Within r2SCAN, CoIr4Ga3 in I4/mmm is found to have a volume scaling exponent of the magnetic moment of 0.47 and a bulk modulus of elasticity of 249 GPa.